Computed values

At the PET-OMat-S (machine-learned potential) level, MoWTaTi [#6] shows a K_0 of 201 GPa.
At the r2SCAN level, Sr₃Se₂Te [#164] shows a K_0 of 41 GPa.
At the SevenNet-0 (machine-learned potential) level, PtKRbF₆ [#149] shows a K_0 of 16 GPa.
According to HISS, FeCrF₆ [#148] (remark: not the ground state) has a K_0 of 24 GPa.
At the PBEsol level, Sn₂WZrSe₄S₄ [#2] shows a K_0 of 32 GPa.
According to PBEsol, FeRu₂Hf₃ [#123] has a K_0 of 204 GPa.
According to GFN1-xTB (tight binding), B₃N₂P [#44] has a K_0 of 272 GPa.
According to r2SCAN, AlGa₂In₂P₅ [#119] has a K_0 of 80 GPa.
At the PBEsol level, Ag₂CuC₃N₃SeS₂ [#8] shows a K_0 of 38 GPa.
According to PBEsol, Ga₃PtPd₂Mg₃ [#189] has a K_0 of 96 GPa.
At the PET-OMat-S+D3(BJ) (machine-learned potential) level, In₂Zn₂MgSe₆ [#1] shows a K_0 of 39 GPa.
According to r2SCAN, Zr3Rh6Fe2Co [C2/m] (remark: not the ground state; doubtful) has a K_0 of 191 GPa.
At the PET-OMat-S (machine-learned potential) level, Pt₃Ti₃Ge₂Si [#156] shows a K_0 of 159 GPa.
At the rVV10 level, Ti₂PtS₃Se₃ [#156] shows a K_0 of 41 GPa.
At the PBEsol level, BaHfAs2O8 [C2/m] shows a K_0 of 51 GPa.
At the PBEsol level, TaV5C3 [R3] shows a K_0 of 238 GPa.
According to PET-OMat-S+D3(BJ) (machine-learned potential), PbK₂SeTe [#11] has a K_0 of 14 GPa.
At the r2SCAN+rVV10 level, Bi₄S₃OCl₄ [#156] shows a K_0 of 24 GPa.
At the PBEsol level, AgPtSr₂N [#123] shows a K_0 of 71 GPa.
According to PBEsol, InGa2Al3P6 [P3m1] has a K_0 of 82 GPa.
At the PBEsol level, AlCuMg [#189] shows a K_0 of 82 GPa.
At the PET-MAD-S 1.6 (machine-learned potential) level, Al₂Ir₃Sc [#123] shows a K_0 of 199 GPa.
At the PBEsol level, Al₃NiCa₃Si₂ [#189] shows a K_0 of 74 GPa.
According to rev-vdW-DF2, MgSr₂S₃ [#164] has a K_0 of 58 GPa.
At the PET-OMAD-S (machine-learned potential) level, In8P7As [R3m] shows a K_0 of 63 GPa.
According to HSE06, ordered Rb₀.₅Li₀.₅I [#63] has a K_0 of 12 GPa.
According to PET-OMAD-S (machine-learned potential), Zr3Mo3N4 [R32] has a K_0 of 239 GPa.
According to PBEsol, AgCsTe [#187] has a K_0 of 27 GPa.
At the r2SCAN level, InLa₂CaS [#123] shows a K_0 of 49 GPa.
At the PBEsol level, Sr2PtAl [Amm2] shows a K_0 of 38 GPa.
At the PET-OMAD-S (machine-learned potential) level, InCuTeS [#9] shows a K_0 of 58 GPa.
At the PET-OMat-S (machine-learned potential) level, Pb₂Cs₂I₅Br [#38] shows a K_0 of 14 GPa.